Computed values

We ran MS2 on trigonal Ga3 Mn2 (P-3m1) ((0001) plane strained biaxially by -3.6%, remaining dimensions unchanged) and found that its electronic DOS in a window of about ±0.2 eV centered on the Fermi energy is 0.599 states/eV per atom, its near-E_F spin polarization is 29.27 % and its maximum local spin moment is 1.706 Bohr magnetons. When tetragonal Au1 Mn5 Pt4 (P4/mmm) is calculated with DFT-PBEsol (remark: not the ground state), the C33 is 223.5 GPa, the C44 is 102.8 GPa, the maximum local spin moment is 3.806 Bohr magnetons, the VRH Poisson's ratio is 0.333, the polycrystalline longitudinal sound velocity is 4.266 km s⁻¹ and the transverse acoustic velocity v_T in polycrystalline form is 2.135 km s⁻¹. When orthorhombic Ag1 Mn1 Se4 Sn1 (Imma) is calculated with hybrid DFT (HSE06), the magnetic moment per atom is 0.57 Bohr magnetons per atom. When cubic Ir1 Mo1 Ta1 Ti1 (F-43m) is calculated with hybrid DFT (HSE06), the formation energy from the elements is -0.73 eV/atom. We ran DFT-PBEsol on trigonal C2 Hf2 Nb3 Ti1 (P3m1) and found that its mean atomic volume is 15.5 Å^3/atom. When trigonal O8 P2 Sr1 Zr1 (P-3m1) is calculated with WC (remark: doubtful: it includes the strain energy of another functional's geometry), the formation energy from the elements is -2.83 eV/atom. When tetragonal Ca1 O2 (I4/mmm) (8 GPa) is calculated with DFT (r2SCAN), the mean atomic volume is 11.2 Å^3/atom. When Sr3Y2MoO9 (P-3m1) (on the lattice of Ba3Y2MoO9) is calculated with GW (G0W0@r2SCAN), the calculated lowest direct bandgap is 3.728 eV. When tetragonal La2 P1 (I4/mmm) (under biaxial strain of -1.5% in the (001) plane) is calculated with DFT-PBEsol, the mean atomic volume is 25.5 Å^3/atom. We ran DFT-PBEsol on MnGeSb2O8 (Cmmm) (remark: not the ground state) and found that its bulk modulus B_0 is 189 GPa. When monoclinic C4 Mo1 Nb2 Ta1 (Cm) (strained +3.6% in shear between [100] and [010]) is calculated with HSEsol, the calculated band gap is 0.00 eV. We ran DFT (r2SCAN) on Heusler UNi2In (under biaxial strain of +1.2% in the (001) plane) and found that its lowest Γ-point phonon frequency excluding acoustic modes (imaginary reported as negative) is -60.57 1/cm. We ran MACE-MPA-0 (machine-learned potential) on LaMo2Si2C (P4/mmm) and found that its lowest Γ-point phonon frequency excluding acoustic modes (imaginary reported as negative) is 103.3 1/cm. We ran r2SCANh on triclinic As4 Mg1 O8 (P-1) and found that its calculated band gap is 2.43 eV. When PbSnTe2 (P4/mmm) is calculated with DFT (LDA), the C44 is 16.76 GPa, the VRH Poisson's ratio is 0.243, the polycrystalline longitudinal sound velocity is 3.479 km s⁻¹, the transverse acoustic velocity v_T in polycrystalline form is 2.027 km s⁻¹ and the Debye temperature from elastic constants is 211.1 K. Experimentally, Pb0.50Sn0.50Te (alloy, NaCl structure, Fm-3m) has a Debye temperature of 181.7 K (from elastic constants, from room-temperature elastic constants). We ran HSE06+D3(BJ) on cubic CdSe (F-43m) and found that its formation energy from the elements is -0.69 eV/atom. In experiments on CdSe (P63mc), the formation enthalpy is -136.1 kJ/mol (298 K).